Computed values

crystal & space group & theory & result \\
\hline
monoclinic ordered Pd$_{5}$Mg$_{0.5}$Zn$_{0.5}$ & C2/m, monoclinic & MACE-MPA-0 (machine-learned potential) & formation energy -0.3 eV atom⁻¹ \\
Ti3VC2N2 & P4mm & HISS & density of states N(E) averaged over approximately E$_{F}$ ± 0.2 eV 0.261 states/eV per atom \\
Ba3Ta2O8 & R-3m & HSE06 hybrid DFT & calculated band-gap energy 6.1 eV \\
hexagonal Ga$_{2}$Ti$_{6}$P & P$\bar{6}$2m, hexagonal & r2SCAN meta-GGA & e-ph resistivity at 300 K (I ∥ ab) 110.0 micro-ohm cm; c-axis ρ$_{e}$-ph at 300 K 18.63 micro-ohm cm; dimensionless electron–phonon coupling λ$_{el}$-ph 0.366; electronic MFP λ$_{e}$ (T = 300 K) 4.741 nm \\